The (100) surface plane of AlHfNbO₆ (P4₂nm, tetragonal) (film 9.3 angstroms in thickness) was studied in HISS+SOC, where its theoretical band gap equals 5.06 eV.

Within B3LYP, Cs₂KCr₃Te₆ (C2/m, monoclinic) is found to have a theoretical band gap of 1.25 eV.

ullmannite-type IrSbSe was studied in HSE12, where its theoretical band gap equals 2.18 eV.

CdHg2Zn2Se5 (Imm2) was studied in HISS, where its theoretical band gap equals 1.17 eV.

The (11-20) surface of Ti4RuAlN2 (P-6m2) (5.9 Å film) was studied in r²SCAN+SOC, where its theoretical band gap equals 0.00 eV.

Within HSE06, TaVFe (P4/nbm) is found to have a theoretical band gap of 0.00 eV.

The (100) surface plane of MoIr₈ (I4/mmm, tetragonal) (film 16.3 angstroms in thickness) was studied in HSE06, where its theoretical band gap equals 0.00 eV.

The (110) surface of Pt3Ag7 (Pmm2) (4.6 Å film) was studied in HSE12s, where its theoretical band gap equals 0.00 eV.

Within PBE0, Ti2PtS4Se2 (Cm) is found to have a theoretical band gap of 1.70 eV.

The (11-20) surface of In4AlN2As3 (R3m) (7.8 Å film) was studied in BEEF-vdW, where its theoretical band gap equals 0.49 eV.

Within r²SCAN+rVV10, Cs2TlMnCl6 (Fm-3m) is found to have a theoretical band gap of 0.00 eV.

Within HISS, the (010) surface plane of Mg₂Zn₂Se₃Te (Cm, monoclinic) (film 10.4 angstroms in thickness) is found to have a theoretical band gap of 3.47 eV.

A two-dimensional (2D) nanosheet of Mn₂NiO₈ (P3̄, trigonal) (3 monolayers) was studied in r2SCAN, where its theoretical band gap equals 1.00 eV.

HfZr2S2Se4 (Cm) was studied in HSE12s, where its theoretical band gap equals 1.22 eV.

Within HISS+SOC, Ca₂LaCu (P4mm, tetragonal) is found to have a theoretical band gap of 0.00 eV.

Within HSE12s, a thin (101̄0)-oriented layer of Rb₂O (approx. thickness 14 Å, Cs instead of the outermost Rb) is found to have a theoretical band gap of 1.13 eV.

A thin (110)-oriented layer of Sr₅MgIn₄ (approx. thickness 9 Å, Al instead of the outermost In) was studied in PBEsol, where its theoretical band gap equals 0.00 eV.

Within r²SCAN+SOC, Ti2NbMo3 (Amm2) is found to have a theoretical band gap of 0.00 eV.

The (110) surface of In2Te (C2/m) (8.2 Å film) was studied in HSE06, where its theoretical band gap equals 0.41 eV.

Within SCAN, IrW₃O₈ (Immm, orthorhombic) is found to have a theoretical band gap of 0.00 eV.

The (001) surface of Rh5NiIn6 (P2/m) (13.7 Å film) was studied in HSE06, where its theoretical band gap equals 0.00 eV.

Within HSE06, the (100) surface of Na5InO4 (Pmmn) (11.0 Å film) is found to have a theoretical band gap of 2.74 eV.

In the lab, NbB2 (P6/mmm) shows a band gap of 0 eV (AlB2 type, a metal, no gap). Within r²SCAN-L, AlB2-type NbB₂ (P6/mmm, hexagonal) is found to have a theoretical band gap of 0.00 eV.

Within LDA, a two-dimensional (2D) nanosheet of Sn₂O₃ (C2/m, monoclinic) (2 monolayers) is found to have a theoretical band gap of 1.09 eV.